DFT results

With HSE06, we obtain for a near-interface V_O–N complex for SiO₂ on polar-face 4H-SiC (0.9 Å deep in amorphous SiO₂ measured from interface 1, SiO₂ on the (0001) Si face of 4H-SiC) (remark: one site in one model; not checked against measurements) a binding energy (positive if bound) relative to a free N atom (charge 0 before and after) of 5.08 eV, a binding energy (positive if bound) relative to a free N atom (Fermi level at the VBM of 4H-SiC) of 4.39 eV, a binding energy (positive if bound) relative to a free N atom (Fermi level at mid-gap of 4H-SiC) of 5.55 eV and a binding energy (positive if bound) relative to a free N atom (Fermi level at the CBM of 4H-SiC) of 7.12 eV. Calculations on a ZrS₂-supported ZrSSe layer (S-Zr-Se bottom to top) in the registry halfway between AbC AcB and AbC BaC (stacking written from the bottom layer up, anion sites capitalized, lattice mismatch fully accommodated by strain) with rev-vdW-DF2 (remark: not checked against measurements) yield an electrostatic potential step (vacuum above minus below) of -15.8 mV. With r²SCAN on HSE06 geometries, we obtain for Mg substituting for B paired with Mg substituting for B in zinc-blende boron nitride (charge -1, spin 1/2, about C2v symmetry, nucleus: B with 4 N at 1.46 to 1.60 Å, 1.46 Å from the atom with the most spin, mean of 2 alike) a net spin on the atom (in its Voronoi cell) of -0.008 electrons. Calculations on the product-side complex on the gas-phase ligand-exchange pathway from WH₂Cl₄ + AlH₃ to WH₃Cl₃ + AlH₂Cl (calculated as a singlet) with ωB97X-D3(BJ) yield an entropy at 298 K and 1 bar relative to the separated reactants of -143.0 J/(mol K), a W-Al distance (additional bond between the two reactants) of 2.95 Å, a W-Al Mayer bond order (additional bond between the two reactants) of 0.28, a W-H distance (additional bond between the two reactants) of 1.75 Å, a W-H Mayer bond order (additional bond between the two reactants) of 0.58 and a Cl-Al distance (additional bond between the two reactants) of 2.18 Å. With TASK on r²SCAN geometries, we obtain for In₂O₃ (Ia-3) doped with hydrogen to 4.8×10²⁰ cm⁻³ (1.04% of the oxygen sites) (non-SOC calculation, ordered array of neutral impurities, host at its undoped r2SCAN lattice constants) (remark: the same calculation in HSE06 missed its lab check) a Fermi level above the valence band edge of 3.446 eV, a rise of the absorption edge of 0.790 eV, an optical effective mass of the electrons of 0.363 m_e and a unscreened plasma energy of 1.35 eV. With DD-PBE0 on HSE06 geometries, we obtain for a La vacancy defect paired with Ge substituting for La in A-lanthanum oxide (charge -1, spin 1/2, about C1 symmetry, nucleus: La with 7 O at 2.33 to 2.73 Å, 2.59 Å from the atom with the most spin) (remark: this charge is never the stable one) a net spin on the atom (in its Voronoi cell) of 0.011 electrons. With r²SCAN+rVV10//rev-vdW-DF2, we obtain for MoN(PF₃)* dissociation to Mo(PF₃)* and N* on β-Mo₂N(001) (Mo/N termination) (remark: this method puts whole depositions too far uphill; a ligand is bound by another atom than usual) a reaction energy (each species adsorbed separately) of 0.16 eV. With rev-vdW-DF2, we obtain for the reaction CO2* → CO* + O* on Al/Cu-terminated η2-CuAl(001) (axes b < c < a) a O-C distance in the transition state (breaking bond) of 1.45 Å, a magnitude of the transition state's imaginary frequency (rigid slab) of 82 cm-1, a net Bader charge on the adsorbate in the transition state of -1.62 e and a zero-point correction to the forward barrier of -0.04 eV.